Calculated properties

At the scalar-relativistic ωB97M-V level, the isolated neutral Lu–Lu diatomic system (lowest state found, head-on (180° c.m. scattering), c.m. energies) (remark: not checked against measurements) shows a closest-approach distance at 1000 eV of 0.745 Å and a closest-approach distance at 3000 eV of 0.567 Å.
According to scalar-relativistic CCSD(T), a single gas-phase pair of neutral Fe and Ge atoms (lowest state found, head-on (180° c.m. scattering), c.m. energies) (remark: not checked against measurements) has a closest-approach distance at 300 eV of 0.773 Å.